the aqueous conversion of [FeF5(H2O)]²⁻ (octahedral, sextet) to [FeF5]²⁻ (trigonal bipyramidal, sextet) (balanced by liquid water) was studied in ωB97M-V/SMD//B3LYP-D4 with no outer waters (remark: not checked against measurements), where its standard-state Gibbs free energy change (25 °C) equals -3.4 kJ/mol.